First-principles data

formula & symmetry & case & theory & remark & result \\
\hline
Ta2PtO6 & P4_2/mnm & - & EV93 & doubtful: a missing or small moment may come from starting with too little spin, or none & density of states N(E) averaged over approximately EF ± 0.4 eV 0.440 states/eV per atom \\
V3ZrHf2N6 & P-62m & - & TPSS & - & density of states N(E) averaged over approximately EF ± 0.4 eV 0.524 states/eV per atom \\
PdSmGe & Cmcm & at the lattice parameters of SmAuGe & DFT (PBEsol) & - & density of states N(E) averaged over approximately EF ± 0.4 eV 2.889 states/eV per atom; maximum spin magnetic moment on a single atom 5.553 μ_B \\
HgSn2PbSe4 & Imma & ordered Imma structure with 62% unlike-atom pairs & DFT-LDA & doubtful & density of states N(E) averaged over approximately EF ± 0.4 eV 0.284 states/eV per atom \\
TiW2CrN4 & P3m1 & - & optPBE-vdW & - & density of states N(E) averaged over approximately EF ± 0.4 eV 0.545 states/eV per atom \\
MnPtCuAl & F-43m & spins parallel & DFT-LDA & - & density of states N(E) averaged over approximately EF ± 0.4 eV 0.469 states/eV per atom; spin polarization around the Fermi energy -12.13 %; maximum spin magnetic moment on a single atom 3.169 μ_B \\
GdFeO3-type TiLaO3 & - & uniaxially strained by +1.6% along [001], zero transverse strain & r2SCAN meta-GGA & - & density of states N(E) averaged over approximately EF ± 0.4 eV 0.499 states/eV per atom; energy difference ΔE with respect to the unstrained lattice 2.493 meV per atom; uniaxial stress (tension positive) 4.439 GPa \\
PtSn2VS8 & P2/m & uniaxially strained by -3.6% along [100], zero transverse strain & rev-vdW-DF2 & - & density of states N(E) averaged over approximately EF ± 0.4 eV 0.307 states/eV per atom; spin polarization around the Fermi energy 55.78 %; maximum spin magnetic moment on a single atom 1.075 μ_B; energy difference ΔE with respect to the unstrained lattice 11.88 meV per atom; uniaxial stress (tension positive) -5.157 GPa \\
SnZnTi6 & P4/mmm & uniaxial [001] strain of -3% & DFT-LDA & - & density of states N(E) averaged over approximately EF ± 0.4 eV 1.371 states/eV per atom \\
Sc3Ca2S6 & C2/m & - & HSE06 hybrid DFT & - & density of states N(E) averaged over approximately EF ± 0.4 eV 0.255 states/eV per atom \\
C10H8Br2F2Sb2Ni & P-1 & - & BEEF-vdW & - & density of states N(E) averaged over approximately EF ± 0.4 eV 0.164 states/eV per atom; spin polarization around the Fermi energy -8.83 %; maximum spin magnetic moment on a single atom 0.445 μ_B \\
In3Co & P4_2/mnm & - & DFT-LDA & - & density of states N(E) averaged over approximately EF ± 0.4 eV 0.473 states/eV per atom \\
TaW4CrN6 & P-6m2 & - & DFT (PBEsol) & - & density of states N(E) averaged over approximately EF ± 0.4 eV 0.574 states/eV per atom; spin polarization around the Fermi energy 8.50 %; maximum spin magnetic moment on a single atom 0.481 μ_B \\
Co3Ru2Si10 & R-3m & - & AM05 & - & density of states N(E) averaged over approximately EF ± 0.4 eV 0.360 states/eV per atom \\
Mo4Cr7NbV2Ta2 & I-42m & - & r2SCAN meta-GGA & - & density of states N(E) averaged over approximately EF ± 0.4 eV 0.660 states/eV per atom \\
In3Al3P2N3Sb & Pmm2 & - & MS2 & - & density of states N(E) averaged over approximately EF ± 0.4 eV 0.234 states/eV per atom \\
Sn2AuNi3 & P6_3/mmc & under biaxial strain of +1.5% in the (0001) plane, other dimensions fixed & vdW-DF2 & - & density of states N(E) averaged over approximately EF ± 0.4 eV 0.561 states/eV per atom \\
YFeCd5 & P4/mmm & +0.8% biaxial strain in the (110) plane & r2SCAN meta-GGA & not the ground state & density of states N(E) averaged over approximately EF ± 0.4 eV 0.626 states/eV per atom; maximum spin magnetic moment on a single atom 2.863 μ_B \\
Pt2SnHfTe8 & P2/m & - & r²SCAN+rVV10 & - & density of states N(E) averaged over approximately EF ± 0.4 eV 0.306 states/eV per atom \\
Cu13Pd2 & P-1 & under biaxial strain of +3% in the (001) plane, other dimensions fixed & HSE06 hybrid DFT & - & density of states N(E) averaged over approximately EF ± 0.4 eV 0.253 states/eV per atom \\
WNb2O8 & Cm & - & DFT (PBEsol) & - & density of states N(E) averaged over approximately EF ± 0.4 eV 0.058 states/eV per atom \\
Si8C2SnGe5 & Fmm2 & [100]–[010] shear strain: +2.25% & SOGGA11 & - & density of states N(E) averaged over approximately EF ± 0.4 eV 0.171 states/eV per atom \\
GeSn3S5Te3 & P3m1 & on the lattice of ZrSn3S5Te3 & mBEEF & - & density of states N(E) averaged over approximately EF ± 0.4 eV 0.295 states/eV per atom \\
TaNbPt4 & P-3m1 & - & HISS & - & density of states N(E) averaged over approximately EF ± 0.4 eV 0.824 states/eV per atom \\
Ti2ZrHfSe2Te6 & Pm & - & r²SCAN+rVV10 & - & density of states N(E) averaged over approximately EF ± 0.4 eV 0.361 states/eV per atom \\
Mn16GaGe & C2/m & - & HSEsol & - & density of states N(E) averaged over approximately EF ± 0.4 eV 0.548 states/eV per atom \\
VCuO3 & Im-3 & - & BEEF-vdW & - & density of states N(E) averaged over approximately EF ± 0.4 eV 0.532 states/eV per atom \\
Mo2WVSe8 & Imm2 & - & rev-vdW-DF2 & - & density of states N(E) averaged over approximately EF ± 0.4 eV 0.341 states/eV per atom \\
Co6W7 & R-3m & -2.4% (10-10) biaxial strain & r2SCAN meta-GGA & - & density of states N(E) averaged over approximately EF ± 0.4 eV 0.771 states/eV per atom; energy difference ΔE with respect to the unstrained lattice 25.20 meV per atom; mean in-plane stress (negative in compression) -14.53 GPa \\
Sr3Fe2O4Br2 & I4/mmm & - & r2SCAN meta-GGA & - & density of states N(E) averaged over approximately EF ± 0.4 eV 0.238 states/eV per atom; spin polarization around the Fermi energy -70.80 %; G_Hill 31.65 GPa; Hill Young's modulus EH 76.14 GPa; elastic tensor component C11 139.1 GPa; elastic tensor component C12 82.06 GPa \\
CV2 & Pbcn & - & vdW-DF-C09 & - & density of states N(E) averaged over approximately EF ± 0.4 eV 0.656 states/eV per atom \\
Ga2ZnIr2Co2Fe & P4mm & - & HSE06 hybrid DFT & - & density of states N(E) averaged over approximately EF ± 0.4 eV 0.311 states/eV per atom; spin polarization around the Fermi energy -25.77 %; maximum spin magnetic moment on a single atom 3.393 μ_B \\